formula & system & theory & remark & result \\
\hline
reaction AlCpI2* → AlCpI* + I* on Al-terminated NiAl(100) & - & r2SCAN+rVV10//rev-vdW-DF2 & the same calculation in rev-vdW-DF2 missed its lab check; an adsorbate's ring lies on the surface, and has nearly left its metal & reaction barrier measured from the adsorbed reactant 0.12 eV \\
elementary step Si3H8* → SiH3SiHSiH3* + H* on the Si termination of tetragonal MoSi2(112) at 14.5 nm⁻² F precoverage & supercell area of 1.24 nm² & r2SCAN+rVV10//rev-vdW-DF2 & the same calculation in rev-vdW-DF2 missed its lab check on clean surfaces' barriers; the surface itself rearranges; the layer rearranges into a lower form than its reference; the layer has a lower arrangement that the search missed; counts from the reactant's rearranged layer; may include a further rebuilding of the surface & reaction barrier measured from the adsorbed reactant 1.25 eV \\
the reaction Ru(EtCp)(dmpd)* → Ru(dmpd)* + (EtCp)* on Ru(10-11) & dmpd: 2,4-dimethylpentadienyl & rev-vdW-DF2 & this method missed its lab check; a lower path, on which other bonds change too, may exist; DFT didn't follow the whole path & reaction barrier measured from the adsorbed reactant 1.33 eV; transition-state energy referenced to the vapour-phase reactant -0.47 eV \\
the reaction Ir(CH2CHCHCH2)(Cp)* → Ir(cyclo[CCHCHCHCH])(CH2CHCHCH2)* + H* on Ir(111) precovered with 5.6 NH per nm² & 1.61 nm² cell & r2SCAN+rVV10//rev-vdW-DF2 & the same calculation in rev-vdW-DF2 missed its lab check on clean surfaces' barriers; the layer rearranges into a lower form than its reference; the layer has a lower arrangement that the search missed; counts from the reactant's rearranged layer; the top may be too high, as its layer is in a higher form than the reactant's; the search may have missed a lower arrangement of the layer & reaction barrier measured from the adsorbed reactant 0.51 eV \\